Calculated properties

| Compound | Case | Functional | Remark | Result |
|---|---|---|---|---|
| bare Ru(0001) | reaction C4H10O3P* + H2O → BuPO3H2 + OH* at a full inhibitor layer of butylphosphonic acid (bound by BuPO3H2 → PC4H10O3* + ½ H2; 5.7 per nm²), 1.57 nm² cell | RPBE//r²SCAN+rVV10 | r2SCAN+rVV10 missed its lab check on layers' densities and losses; a higher saddle may lie on the way; a lower path may exist | E_TS relative to the separated reactants 2.01 eV |
| amorphous SiO2 with a methylated surface, used as a model of SiOCH, having 2.8 Si-CH3 and 1.4 OH per square nanometer | reaction RuCpEt(CO)2 → Ru(C5H5)Et(CO)* + CO (RuCpEt(CO)2 = dicarbonyl(cyclopentadienyl)(ethyl)ruthenium) at a full inhibitor layer of acetic acid (bound by AcOH + OH* → C2H3O2* + H2O; 0.7 per nm²), 1.45 nm² cell | rev-vdW-DF2//r²SCAN+rVV10 | not checked against measurements; from a constrained structure, not a true saddle; one patch of a glass that a learned potential made; the slab may have a lower form | E_TS relative to the separated reactants 1.77 eV; activation barrier from the adsorbed state 2.30 eV; ΔE_TS, inhibited minus uninhibited surface, each at its best site 0.38 eV |
| amorphous Si3N4, surface groups: 4.3 NH2/nm² + 4.3 NH/nm² | reaction N-H* + Ru(EtCp)2 → N-Ru(EtCp)* + EtCpH (Ru(EtCp)2 = bis(ethylcyclopentadienyl)ruthenium) at a full inhibitor layer of acetylacetone (enol) (bound by Hacac + NH2* → C5H7O2* + NH3; 3.4 per nm²), 1.16 nm² cell | r²SCAN+rVV10 | not checked against measurements; from a constrained structure, not a true saddle; its edge-sharing tetrahedra may be unusually reactive; one patch of a glass that a learned potential made; the slab has a lower form | E_TS relative to the separated reactants 5.71 eV; activation barrier from the adsorbed state 6.48 eV; ΔE_TS, inhibited minus uninhibited surface, each at its best site 4.10 eV |
| bare W(110) | reaction [C4H10O3P]H* + HfCl4 → [C4H10O3P]HfCl3* + HCl at a full inhibitor layer of butylphosphonic acid (bound by BuPO3H2 → PC4H10O3* + ½ H2; 5.4 per nm²), 1.48 nm² cell | optB88-vdW//r²SCAN+rVV10 | not checked against measurements; from a constrained structure, not a true saddle | E_TS relative to the separated reactants 2.66 eV; activation barrier from the adsorbed state 3.24 eV |